First-principles data

[PBEsol] intermetallic Nd2Co2Al [Immm]: K_0 = 91 GPa
[r²SCAN+U] manganese tin fluoride (MnSnF6) [R-3]: K_0 = 16 GPa
[r2SCAN] ErMn2Si2 [I4/mmm]: K_0 = 133 GPa
[r2SCAN] manganese titanium sulfide (MnTi2S6) [P-31m]: K_0 = 28 GPa